First-principles data

## monoclinic hafnium oxide [P2_1/c], Mg substituting for Hf paired with W substituting for Hf (Mg_Hf–W_Hf), q = +1, S = 1/2, approximately C1 symmetry
HSE06 results
remark: this charge is never the stable one
net spin on all the Hf atoms: -0.02 electrons
net spin on all the Mg atoms: 0.00 electrons
net spin on all the O atoms: 1.03 electrons
net spin on all the W atoms: 0.00 electrons